First-principles data

Compound  Symmetry  Method  E_f [eV/atom]
MnTiO4  P21/c  hybrid DFT (HSE06)  -2.4
barium indium oxide  #40  r2SCAN+U  -2.4
GaW₁₇P₂  #123  DFT (r2SCAN)  0.0
Ba23CuW7ReO48  F-43m  r2SCANh  -2.7
MoWCu₂O₈  #2  DFT (PBEsol)  -1.6
AlRu₂FeSc₂  #63  DFT (r2SCAN)  -0.5
Mg₂Ge₃O₈  #31  hybrid DFT (HSE06)  -2.1
RaSnO3  P63/mmc  DFT (r2SCAN)  -2.4
enargite-type copper(I) tetrathiophosphate  -  DFT (r2SCAN)  -0.4
Ba14AcBi6In6PaO42  R-3  r2SCANh  -2.3
WTa₃₅N₁₈  #1  DFT (r2SCAN)  -1.0
V₇Ti₁₆PdO₄₀  #2  r2SCAN+U  -3.0